We ran DFT-PBE on oxygen at the nitrogen position (next to 6 Ti) in Ti3InN4 (space group Pm-3m, no. 221) (sublattice concentration 1/16) and found that its average DOS within approximately ±0.4 eV of the Fermi level is 0.392 states/eV per atom.